Simulation summary

Compound  Space group  System  Theory  Remark  Result
RbMnSe2 (rubidium manganese selenide)  I-4m2  -  r²SCAN  -  calculated energy band gap 0.00 eV
K2NbSnO6 (potassium niobium tin oxide)  Fm-3m  neutral Nb vacancy, 40-atom host supercell, chemical potentials taken from the elemental phases  r²SCAN  -  formation energy E_f 21.07 eV
ScIn2Ga4AlAs8  Pm  -  r²SCAN  -  E_f -0.49 eV per atom
NaLiMnS2 (sodium lithium manganese sulfide)  P1  neutral Li antisite on the Na site, 30-atom host supercell, chemical potentials taken from the elemental phases  WC  doubtful: it includes the strain energy of another functional's geometry  formation energy E_f 0.07 eV